## Zr6ZnBi2 (space group P-62m)
isotropic Eliashberg theory in PBEsol, with spin-orbit coupling results
superconducting critical temperature T_c (isotropic Migdal–Eliashberg, SOC included): 0.0 K

## tetragonal ErRh2Si2 (space group I4/mmm)
r2SCAN meta-GGA results
atomic volume: 16.0 Å³/atom

## SrCaGe (space group Pnma)
HSE06 with spin-orbit coupling where it matters, averaged at 300 K, over all directions results
average hole effective mass (HSE06): 0.50 m₀

## orthorhombic Pb2PtO6 (space group Pnnm), temperature: 300
r2SCAN meta-GGA results
four-phonon contribution to the total scattering rate of heat-carrying phonons at room temperature (BTE, r2SCAN): 8.6 %
phonon mean free path at 50% cumulative lattice thermal conductivity at room temperature (BTE, r2SCAN): 27.9 nm

## LiZr3In4 (space group I4/mmm)
DFT (PBEsol) results
magnetization M: 0.00 Bohr magnetons per atom

## Bi8Se9 (space group R-3m)
r2SCAN+rVV10 results
magnetization M: 0.00 Bohr magnetons per atom

## monoclinic Ag2ZnGeTeS3 (space group Cm)
HSE06 hybrid DFT results
theoretical band gap E_g: 1.05 eV

## CaRu2Ge2 (space group I4/mmm)
anisotropic Eliashberg theory in r2SCAN results
T_c (anisotropic Eliashberg, r2SCAN, any SOC correction included): 0.0 K